Calculated properties

At the HSE level, H interstitial in an amorphous In-Hf mixed oxide (In:Hf = 5:1 by moles of metal) (155-atom model no. 2, EF = E_CBM, chemical potential from ½H2) (remark: a learned potential made the glass; the activation energy is too high, to judge by measurements on In-Ga-Zn oxides) shows a sum of the lowest formation energy and the long-range migration barrier, charge +1 of 0.32 eV.